Computed values

| Compound | Space group | System | Theory | Remark | Result |
|---|---|---|---|---|---|
| Rb2O (rubidium(I) oxide) | No. 166 | (11-20) face, film 4.2 angstroms in thickness | HSE06 | doubtful: the cells may differ in a second way, such as a distortion that only some of them made, so their differences needn't come from the stated change | calculated band gap 1.12 eV |
| intermetallic V3NiIr2 | No. 12 | - | SevenNet-0 (machine-learned potential) | doubtful: it relaxed to a cell whose proportions differ from the given one's by over 8% | shear modulus (Hill average) 38.03 GPa; Young's modulus (Hill average) 107.5 GPa; highest zone-centre vibration of the computed cell 190.1 cm⁻¹; energy of mixing from VIr and VNi in the P4/mmm structure 5.537 meV/atom; Poisson's ratio (Hill average) 0.413; longitudinal speed of sound in a polycrystal 4.528 km/s |